Computed values

At the r²SCAN level, LaB₃O₆ (C2/c, no. 15) (+2.4% biaxial strain in the (001) plane, other dimensions held) shows a calculated minimum direct band gap of 5.375 eV. At the r²SCAN level, PtGe₃SSe₃ (R3m, no. 160) shows a calculated energy band gap of 0.00 eV.